Simulation summary

| compound | functional | remark | E_form(In_Al) with respect to InH3(g) − 3/2 H2(g) and solid Al [eV] |
|---|---|---|---|
| single In-for-Al substitution 4.1 Å under the mixed Al–Co termination of CoAl(110) | BEEF-vdW on rescaled rev-vdW-DF2 geometries | the same calculation in rev-vdW-DF2 missed its lab check on pure metals | 0.26 |